Calculated properties

Crystal; Symmetry; Functional; Average DOS within approximately ±0.4 eV of the Fermi level [states/eV per atom]
Al4Li9; P-1; LDA; 0.265